Computed values

## elementary step RuCl₂(CO)₃(ads) + H(ads) → RuCl(CO)₃(ads) + HCl(ads) on CsCl-type RuSi(110) with Ru/Si termination
optB88-vdW//rev-vdW-DF2 results
remark: this method puts whole depositions too far uphill
reaction energy (each species adsorbed separately): 0.58 eV

## amorphous SiO₂ with 4.1 OH/nm², reaction [C4H6O2]H* + RuO4 → [C4H6O2]ORuO2(OH)* at a full inhibitor layer of butanoic acid (bound by nPrCOOH + OH* → C4H7O2* + H2O; 3.4 per nm²), lateral cell area: 1.45 nm²
r2SCAN+rVV10 results
remark: one patch of a glass that a learned potential made; the slab has a lower form
Bader charge of the reacting C atom at the transition state: -0.06 e
Bader charge of the reacting H atom at the transition state: 0.40 e